Simulation summary

We ran rev-vdW-DF2 on CH3NCH2* on Si-terminated C54-TiSi2(111) and found that its d(C_ads–Si_surf), shortest is 2.07 angstrom, its d(C_ads–Ti_surf), shortest is 2.49 angstrom, its d(N_ads–Si_surf), shortest is 1.81 angstrom, its d(N_ads–Ti_surf), shortest is 2.19 angstrom, its longest C-H bond length in the adsorbate is 1.11 angstrom and its r(C–N) within the adsorbate is 1.47 angstrom.

When CH2CCHCCH(ads) on NiSi(111) with Ni/Si termination is calculated with rev-vdW-DF2, the d(C_ads–Si_surf), shortest is 1.88 angstrom, the d(C_ads–Ni_surf), shortest is 2.08 angstrom, the longest C-H bond length in the adsorbate is 1.10 angstrom and the length of the longest C-C bond within the adsorbed species is 1.49 angstrom.

When CH3CCH on the Si-terminated (111) surface of CoSi2 is calculated with rev-vdW-DF2, the d(C_ads–Si_surf), shortest is 1.87 angstrom, the d(C_ads–Co_surf), shortest is 2.09 angstrom, the r(C–H) within the adsorbate is 1.10 angstrom and the length of the longest C-C bond within the adsorbed species is 1.51 angstrom.

When adsorbed CH3CHCH2 on silicon-terminated MoSi2(10-11) (hexagonal polymorph) is calculated with rev-vdW-DF2, the d(C_ads–Si_surf), shortest is 1.91 angstrom, the r(C–H) within the adsorbate is 1.10 angstrom and the length of the longest C-C bond within the adsorbed species is 1.54 angstrom.